Computed values

CaCdNb<sub>4</sub>O<sub>12</sub> (space group C2/m, #12); r2SCAN; volume per atom: 13.0 Å^3/atom
K2Li2CuPdS4 (space group Cm); r2SCAN; volume per atom: 21.5 Å^3/atom
EuAgTeF (space group P4/nmm); r2SCAN; volume per atom: 22.2 Å^3/atom
Cs2ScI5 (space group P4/mmm), -0.75% uniaxial strain along [001]; HSE06; volume per atom: 51.5 Å^3/atom
MgTiPd<sub>4</sub> (space group Cmmm, #65); MS-PBEl; volume per atom: 15.3 Å^3/atom
W<sub>4</sub>Ni (space group I4/m, #87), (001) in-plane biaxial strain of -1%; PBEsol; volume per atom: 14.7 Å^3/atom
CaAt<sub>2</sub> (calcium astatide) (space group P-3m1, #164), (0001) in-plane biaxial strain of +3%; HSE06+D3; volume per atom: 46.4 Å^3/atom
ScInAl<sub>2</sub>N<sub>4</sub> (space group Cmmm, #65); PBEsol; volume per atom: 10.3 Å^3/atom